Crystal & Symmetry & Functional & Static dielectric constant \\
\hline
CsBiRe$_{2}$O$_{9}$ & #2 & r²SCAN & 7.6 \\
Ba$_{3}$Ti$_{3}$O$_{6}$(BO$_{3}$)$_{2}$ & #157 & r²SCAN & 27.5 \\
K3Nb3O6(BO3)2 & P31m & r²SCAN+rVV10 & 25.6 \\
HfMo$_{2}$O$_{8}$ & #126 & r²SCAN & 11.9 \\
ZnC$_{4}$O$_{4}$ & #82 & r²SCAN+rVV10 & 6.8 \\
LiBF$_{4}$ & #88 & r²SCAN & 3.9 \\
alpha-LiNbWO$_{6}$ & - & r²SCAN & 235.5 \\
Cs$_{2}$GeO$_{3}$ & #63 & r²SCAN & 8.0 \\
skutterudite Sn$_{3}$Ir$_{2}$Te$_{3}$ & - & r²SCAN+rVV10 & 22.2 \\
YPS & #62 & r²SCAN & 18.1 \\
CsNb(PO$_{4}$)$_{2}$ & #12 & r²SCAN & 9.9 \\
LiBiNb$_{2}$O$_{7}$ & #39 & HSE & 29.1 \\